First-principles data

- VTaC$_{2}$ (#166), (10$\bar{1}$0) surface plane, 5.3 Å thin film: DFT (r2SCAN) E$_{surf}$ 3.4 J/m^2
- SiGe$_{3}$ (#160): HSE06@PBE computed direct gap E$_{g}$,dir 0.750 eV